Simulation summary

r2SCAN meta-GGA predicts that hexagonal diamond silicon (uniaxially strained by +0.8% along [0001]) has a mean transverse strain of -0.108 %.
GGA-PBE gives Heusler AlNi2Ti a volume of 13 Å³/atom.
GGA-PBEsol gives Cu2InAlO4 [C2/m] (remark: doubtful) a hole mass (harmonic mean over directions) of 2.833 m_e.
GGA-PBEsol predicts that Al2CuPtRu2 [P4/mmm] has a volume of 13 Å³/atom.